First-principles data

At the r2SCAN meta-GGA level, the coincidence interface of tetragonal MoSi2(110) with two sheets of graphene (4:13 surface unit cell match, twist angle 13.9°, graphene strain 2.1% and 1.8%) (remark: this method missed its lab check; an idealized interface) shows a work of adhesion of 0.10 J/m².
According to RPBE, the hcp Ru(0001) / 3 atomic planes of O-terminated rutile RuO2(100) / hcp Ru(0001) junction (bottom-up layer order, 12:5:12 surface-cell ratio, up to 3% applied strain, close-packed rows parallel) (remark: the same calculation in r2SCAN missed its lab check; an idealized interface; a layer is distorted or partly rebuilt; a lower structure may exist) has a work of adhesion (between the RuO2 and the upper Ru) of 3.37 J/m².
According to DFT (PBEsol), the junction with 6 atomic layers of NaCl-type TiN(001) between two hcp Ru(0001) electrodes (lowest layer named first, shared in-plane supercell holding 16:11:16 surface cells, peak strain 2.1%, angle between close-packed rows across the lower interface 4°, across the upper 4°) (remark: the same calculation in r2SCAN missed its lab check; an idealized interface; a lower structure may exist) has a work of adhesion (between the TiN and the upper Ru) of 2.31 J/m².
At the r2SCAN meta-GGA level, the W2N (fcc metal with ordered N in half of its octahedral holes)(001) / fcc Cu(111) junction (bottom-to-top order, 3:10 surface-cell match, maximum strain 1.1%, 14° twist between close-packed rows of successive crystals) (remark: this method missed its lab check; an idealized interface) shows a work of adhesion (between the lower W2N and the upper Cu) of 2.81 J/m².
According to DFT (PBEsol), the D022 Al3Nb(112) / 4 atomic planes of hcp Ru(0001) / D022 Al3Nb(112) junction (listed from the bottom up, matched at 3:13:3 surface cells, strained by up to 2.7%, each crystal's close-packed rows turned from the last one's by 19° then 19°, the two leads aligned) (remark: the same calculation in r2SCAN missed its lab check; an idealized interface) has a work of adhesion (between the Ru and the upper Al3Nb) of 4.24 J/m².
At the r2SCAN meta-GGA level, the C54 TiSi2(001) / 4 atomic planes of bcc Ta(110) / bcc Mo(110) junction (stacked bottom to top, 6:15:16 surface unit cells, max. strain 4%, successive twists of 1° and 0° between close-packed directions, a < b < c setting) (remark: this method missed its lab check; an idealized interface; it has moments that may be an artifact) shows a work of adhesion (between the lower TiSi2 and the Ta) of 4.17 J/m² and a work of adhesion (between the Ta and the upper Mo) of 5.19 J/m².
According to r2SCAN meta-GGA, the bcc Mo(110) / Al-terminated Cmmm Al2Ti(001) junction (bottom-to-top order, 14:4 surface-cell match, maximum strain 2.4%, 5° twist between close-packed rows of successive crystals) (remark: this method missed its lab check; an idealized interface) has a work of adhesion (between the lower Mo and the upper Al2Ti) of 3.76 J/m².
According to DFT (PBEsol), the CsCl-type NiAl(110) / 4 atomic planes of W2N (fcc metal with ordered N in half of its octahedral holes)(001) / CsCl-type NiAl(110) junction (lowest layer named first, shared in-plane supercell holding 3:2:3 surface cells, peak strain 3.7%, angle between close-packed rows across the lower interface 11°, across the upper 11°) (remark: the same calculation in r2SCAN missed its lab check; an idealized interface) has a work of adhesion (between the W2N and the upper NiAl) of 2.95 J/m².
According to DFT (PBEsol), the coincidence interface of tetragonal MoSi2(110) with Ti-terminated TiN(111) (4:9 lattice match, 0.1° rotation, strains of 0.9% and 0.6% in TiN) (remark: the same calculation in r2SCAN missed its lab check; an idealized interface; its electronic or magnetic state is unsure) has a work of adhesion of 4.51 J/m².
At the r2SCAN meta-GGA level, the CsCl-type RhAl(110) / 7 atomic planes of Ta-terminated rock-salt TaN(111) / CsCl-type RhAl(110) junction (listed from the bottom up, matched at 8:12:8 surface cells, strained by up to 2.9%, each crystal's close-packed rows turned from the last one's by 7° then 7°) (remark: this method missed its lab check; an idealized interface; a layer is distorted or partly rebuilt) shows a work of adhesion (between the TaN and the upper RhAl) of 3.74 J/m².
At the r2SCAN meta-GGA level, the fcc Cu(111)–fcc Cu(111) contact with a bcc Ta(110) interlayer 7 monolayers thick (bottom-up layer order, 14:10:14 surface meshes in the common cell, largest strain 2.1%, in-plane misorientation of close-packed rows 9° between layers 1 and 2 and 9° between layers 2 and 3, crystal axes of the two leads aligned) (remark: this method missed its lab check; an idealized interface) shows a work of adhesion (between the Ta and the upper Cu) of 3.49 J/m².
According to RPBE, 4 atomic planes of hcp Ru(0001) sandwiched between two fcc Cu(111) electrodes (bottom-up layer order, 13:12:13 surface meshes in the common cell, largest strain 1.8%, in-plane misorientation of close-packed rows 16° between layers 1 and 2 and 16° between layers 2 and 3, crystal axes of the two leads aligned) (remark: the same calculation in r2SCAN missed its lab check; an idealized interface) has a work of adhesion (between the Ru and the upper Cu) of 2.54 J/m².
At the r2SCAN meta-GGA level, the RuSi(110)/TaN(111)/RuSi(110) sandwich with CsCl-type RuSi and 7 atomic planes of Ta-terminated rock-salt TaN (lowest layer named first, shared in-plane supercell holding 8:11:8 surface cells, peak strain 3.6%, angle between close-packed rows across the lower interface 8°, across the upper 8°) (remark: this method missed its lab check; an idealized interface) shows a work of adhesion (between the TaN and the upper RuSi) of 4.14 J/m².
According to DFT (PBEsol), the fcc Cu(111) / 7 atomic planes of N-terminated rock-salt TiN(111) / hcp Ru(0001) junction (lowest layer named first, shared in-plane supercell holding 13:9:12 surface cells, peak strain 2.5%, angle between close-packed rows across the lower interface 14°, across the upper 30°) (remark: the same calculation in r2SCAN missed its lab check; an idealized interface) has a work of adhesion (between the lower Cu and the TiN) of 2.18 J/m² and a work of adhesion (between the TiN and the upper Ru) of 3.34 J/m².
At the r2SCAN meta-GGA level, the fcc Ir(111) / D022 Al3Nb(112) junction (bottom-to-top order, 13:3 surface-cell match, maximum strain 2.2%, 21° twist between close-packed rows of successive crystals) (remark: this method missed its lab check; an idealized interface) shows a work of adhesion (between the lower Ir and the upper Al3Nb) of 4.29 J/m².
According to r2SCAN meta-GGA, the hcp Ru(0001) / 4 atomic planes of bcc Ta(110) / hcp Ru(0001) junction (lowest layer named first, shared in-plane supercell holding 11:9:11 surface cells, peak strain 0.1%, angle between close-packed rows across the lower interface 5°, across the upper 5°) (remark: this method missed its lab check; an idealized interface) has a work of adhesion (between the Ta and the upper Ru) of 5.37 J/m².